TiSi2O6 [Cc]
functional: hybrid DFT (HSE06)
remark: doubtful: it includes the strain energy of another functional's geometry
energy of mixing ΔE_mix (reference states: SiO2 and TiO2, both in space group C2/c): 9.090 meV per atom